Computed values

* gas-phase conversion of SiCl3F to SiCl4 via protonolysis by HCl with release of HF: ωB97X-D3(BJ) activation entropy at 298 K and 1 bar (from separated reactants, singlet path) -139.1 J/(mol K), zero-point contribution to the activation enthalpy (from separated reactants, singlet path) -0.6 kJ/mol
* gas-phase oxidative addition of N2H4 to Pt(CH2CHCH2)2 to form Pt(CH2CHCH2)2(NH2)2: ωB97X-D3(BJ) (remark: spin-contaminated) activation entropy at 298 K and 1 bar (from separated reactants, singlet path) -151.9 J/(mol K), zero-point contribution to the activation enthalpy (from separated reactants, singlet path) -5.7 kJ/mol
* the gas-phase abstraction Al(N(CH3)2)3 + O → Al(CH3NCH2)(N(CH3)2)2 + OH: ωB97X-D3(BJ) activation entropy at 298 K and 1 bar (from separated reactants, triplet path) -115.8 J/(mol K), zero-point contribution to the activation enthalpy (from separated reactants, triplet path) -14.1 kJ/mol
* gas-phase oxidative addition of H2O to CoCl2 to form CoH(OH)Cl2: ωB97X-D3(BJ) activation entropy at 298 K and 1 bar (from separated reactants, doublet path) -129.4 J/(mol K), zero-point contribution to the activation enthalpy (from separated reactants, doublet path) -2.9 kJ/mol
* the gas-phase ligand exchange Ni(acac)2 + SiH2I2 → Ni(acac)I + SiH2IOC(CH3)(CHC(CH3)(O)), acac: acetylacetonate: ωB97X-D3(BJ) (remark: a ground state's spin is unsure) activation entropy at 298 K and 1 bar (from separated reactants, triplet path) -211.0 J/(mol K), zero-point contribution to the activation enthalpy (from separated reactants, triplet path) 6.6 kJ/mol
* the gas-phase addition WOCl4 + H2S → W(OH)(SH)Cl4: ωB97X-D3(BJ) activation entropy at 298 K and 1 bar (from separated reactants, singlet path) -148.5 J/(mol K), zero-point contribution to the activation enthalpy (from separated reactants, singlet path) 0.8 kJ/mol
* gas-phase protonolysis Al(CH3CH(CH3)O)(CH3)(NH2) + NH3 → Al(CH3CH(CH3)O)(NH2)2 + CH4: ωB97X-D3(BJ) activation entropy at 298 K and 1 bar (from separated reactants, singlet path) -150.6 J/(mol K), zero-point contribution to the activation enthalpy (from separated reactants, singlet path) -3.4 kJ/mol
* vapor-phase conversion of ZrCl4 to Zr((CH3)3CNH)Cl3 by protonolysis with (CH3)3CNH2 (byproduct HCl): ωB97X-D3(BJ) activation entropy at 298 K and 1 bar (from separated reactants, singlet path) -147.0 J/(mol K), zero-point contribution to the activation enthalpy (from separated reactants, singlet path) -10.8 kJ/mol
* gas-phase ligand exchange GaF3 + Si(CH3)3(N(CH3)2) → Ga(N(CH3)2)F2 + SiF(CH3)3: ωB97X-D3(BJ) activation entropy at 298 K and 1 bar (from separated reactants, singlet path) -205.2 J/(mol K), zero-point contribution to the activation enthalpy (from separated reactants, singlet path) 10.0 kJ/mol
* gas-phase abstraction Pt(CH3)2(cod) + O → Pt(CH2)(CH3)(cod) + OH, cod: 1,5-cyclooctadiene: ωB97X-D3(BJ) activation entropy at 298 K and 1 bar (from separated reactants, triplet path) -128.4 J/(mol K), zero-point contribution to the activation enthalpy (from separated reactants, triplet path) -9.7 kJ/mol
* abstraction Ti(CH3)Cl3(g) + CH3(g) → Ti(CH3)Cl2(g) + CH3Cl(g): ωB97X-D3(BJ) activation entropy at 298 K and 1 bar (from separated reactants, doublet path) -114.7 J/(mol K), zero-point contribution to the activation enthalpy (from separated reactants, doublet path) 9.7 kJ/mol
* Hf(N(CH3)2)3(SiCl3) + HN(CH3)2 product channel of the gas-phase Hf(N(CH3)2)4 + SiHCl3 reaction: ωB97X-D3(BJ) activation entropy at 298 K and 1 bar (from separated reactants, singlet path) -178.4 J/(mol K), zero-point contribution to the activation enthalpy (from separated reactants, singlet path) -0.6 kJ/mol
* abstraction reaction Ta(CH3)3Cl2 + Br → Ta(CH2)(CH3)2Cl2 + HBr in the gas phase: ωB97X-D3(BJ) activation entropy at 298 K and 1 bar (from separated reactants, doublet path) -103.9 J/(mol K), zero-point contribution to the activation enthalpy (from separated reactants, doublet path) -14.0 kJ/mol
* gas-phase oxidative addition Rh(C2H4)2(acac) + HBr → RhH(C2H4)2(acac)Br, acac: acetylacetonate: ωB97X-D3(BJ) activation entropy at 298 K and 1 bar (from separated reactants, singlet path) -145.3 J/(mol K), zero-point contribution to the activation enthalpy (from separated reactants, singlet path) 4.7 kJ/mol
* abstraction In(CH3)3(g) + CF3(g) → In(CH2)(CH3)2(g) + CHF3(g): ωB97X-D3(BJ) activation entropy at 298 K and 1 bar (from separated reactants, doublet path) -163.0 J/(mol K), zero-point contribution to the activation enthalpy (from separated reactants, doublet path) -9.7 kJ/mol
* bimolecular gas-phase insertion step SiHCl + SiH2Cl2 → SiH2ClSiHCl2: ωB97X-D3(BJ) activation entropy at 298 K and 1 bar (from separated reactants, singlet path) -165.2 J/(mol K), zero-point contribution to the activation enthalpy (from separated reactants, singlet path) 5.9 kJ/mol
* abstraction Sn(CH3)4(g) + NH2(g) → Sn(CH2)(CH3)3(g) + NH3(g): ωB97X-D3(BJ) activation entropy at 298 K and 1 bar (from separated reactants, doublet path) -120.2 J/(mol K), zero-point contribution to the activation enthalpy (from separated reactants, doublet path) -2.1 kJ/mol
* the gas-phase reaction Ru(acac)2(CO) + SiH3NHSiH3 → RuH(N(SiH3)2)(acac)2(CO), second reactant: a molecular model of an imide bridge; surface modeled: silicon nitride; acac: acetylacetonate: ωB97X-D3(BJ) activation entropy at 298 K and 1 bar (from separated reactants, singlet path) -209.6 J/(mol K), zero-point contribution to the activation enthalpy (from separated reactants, singlet path) -0.4 kJ/mol
* gas-phase protolysis Pt(CH3O)(CH3)(cod) + CH3OH → Pt(CH3O)2(cod) + CH4, cod: 1,5-cyclooctadiene: ωB97X-D3(BJ) activation entropy at 298 K and 1 bar (from separated reactants, singlet path) -178.8 J/(mol K), zero-point contribution to the activation enthalpy (from separated reactants, singlet path) -8.4 kJ/mol
* the gas-phase protolysis Pt(MeCp)(CH3)3 + CH3SH → Pt(CH3S)(MeCp)(CH3)2 + CH4: ωB97X-D3(BJ) activation entropy at 298 K and 1 bar (from separated reactants, singlet path) -174.3 J/(mol K), zero-point contribution to the activation enthalpy (from separated reactants, singlet path) -4.2 kJ/mol
* the gas-phase ligand exchange Cu(dmap)2 + AlCl3 → Cu(dmap)Cl + Al(dmap)Cl2, dmap: 1-dimethylamino-2-propoxide: ωB97X-D3(BJ) activation entropy at 298 K and 1 bar (from separated reactants, doublet path) -210.3 J/(mol K), zero-point contribution to the activation enthalpy (from separated reactants, doublet path) 8.9 kJ/mol
* the gas-phase ligand exchange RuHF4 + SiH4 → RuH2F3 + SiH3F: ωB97X-D3(BJ) (remark: spin-contaminated) activation entropy at 298 K and 1 bar (from separated reactants, doublet path) -133.5 J/(mol K), zero-point contribution to the activation enthalpy (from separated reactants, doublet path) 4.4 kJ/mol
* gas-phase protolysis InCp + N2H4 → In(NH2NH) + CpH: ωB97X-D3(BJ) activation entropy at 298 K and 1 bar (from separated reactants, singlet path) -141.8 J/(mol K), zero-point contribution to the activation enthalpy (from separated reactants, singlet path) -11.8 kJ/mol
* gas-phase conversion of TaI5 to Ta(CH3CH2O)I4 via protonolysis by CH3CH2OH with release of HI: ωB97X-D3(BJ) activation entropy at 298 K and 1 bar (from separated reactants, singlet path) -166.5 J/(mol K), zero-point contribution to the activation enthalpy (from separated reactants, singlet path) -12.8 kJ/mol